First-principles data

Formula & Space group & Theory & Remark & Formation energy [eV per atom] & expt. \\
\hline
hexagonal Sn$_{3}$As$_{4}$ & P6$_{3}$/m, hexagonal & LDA & - & 0.21 & - \\
monoclinic Ga$_{2}$InBAs$_{4}$ & Pm, monoclinic & PBEsol & - & -0.05 & - \\
orthorhombic Ta$_{2}$O$_{5}$ & Cmmm, orthorhombic & PBEsol & - & -2.88 & Ta2O5 (phase not stated): formation enthalpy -486 kcal/mol (298 K) \\
monoclinic HfPtSe$_{4}$ & P2/m, monoclinic & PBE+D3(BJ) & - & -0.76 & - \\
B2NAs & P-6m2 & SCAN & doubtful: it includes the strain energy of another functional's geometry & 0.63 & - \\
orthorhombic IrAg & Cmmm, orthorhombic & SevenNet-l3i5 (machine-learned potential) & - & 0.40 & - \\
tetragonal PrFe$_{2}$GaBi & I4mm, tetragonal & LDA & - & -0.16 & - \\
monoclinic ordered Sn$_{0.5}$Si$_{0.5}$O$_{2}$ & Cc, monoclinic & PBE & - & -2.04 & - \\
orthorhombic AgAlTe$_{2}$ & Amm2, orthorhombic & PBE+D3(BJ) & - & -0.09 & - \\
monoclinic Na$_{2}$Ti$_{3}$CrO$_{9}$ & C2/m, monoclinic & PBE+U & - & -2.91 & - \\
NaCl-type InP & - & LDA & - & -0.04 & InP (sphalerite, F-43m): formation enthalpy -22 kcal/mol (298 K) \\
orthorhombic In$_{4}$AlGaAs$_{6}$ & C222, orthorhombic & PET-OMAD-S (machine-learned potential) & - & -0.24 & - \\
AuSbO2 & P3m1 & MACE-MPA-0 (machine-learned potential) & - & -0.51 & - \\
monoclinic ordered TiVSi$_{1.5}$Ge$_{0.5}$ & Pm, monoclinic & r²SCAN & - & -0.52 & - \\
tetragonal SrAu$_{2}$As$_{2}$ & P4/nmm, tetragonal & SCAN & doubtful: it includes the strain energy of another functional's geometry & -0.66 & - \\
rhombohedral ordered AlIn$_{0.5}$Ga$_{0.5}$O$_{3}$ & R3, rhombohedral & WC & doubtful: it includes the strain energy of another functional's geometry & -2.39 & - \\
orthorhombic PbS & Cmcm, orthorhombic & SevenNet-0 (machine-learned potential) & doubtful: it includes the strain energy of another functional's geometry & -0.50 & PbS (Fm-3m): formation enthalpy -100.4 kJ/mol, or -0.5203 eV/atom (298 K) \\
trigonal SrMg$_{2}$As$_{2}$ & P$\bar{3}$m1, trigonal & MACE-MPA-0+D3(BJ) (machine-learned potential) & - & -0.98 & - \\
Li4PCl & R-3m & PBE & - & -0.99 & - \\
monoclinic ordered InSe$_{0.875}$S$_{0.125}$ & Pm, monoclinic & rev-vdW-DF2 & - & -0.50 & - \\
tetragonal ordered Si$_{0.5}$Ge$_{0.25}$Sn$_{0.25}$ & P$\bar{4}$m2, tetragonal & vdW-DF-cx & - & 0.12 & - \\
trigonal ordered GaSe$_{0.25}$S$_{0.75}$ & P3m1, trigonal & optB88-vdW & doubtful: it includes the strain energy of another functional's geometry & -0.73 & - \\
rhombohedral LaAl$_{2}$BO$_{6}$ & R32, rhombohedral & vdW-DF-C09 & doubtful: it includes the strain energy of another functional's geometry & -2.83 & - \\
rhombohedral Al$_{4}$NP$_{2}$As & R3m, rhombohedral & r²SCAN & - & -0.65 & - \\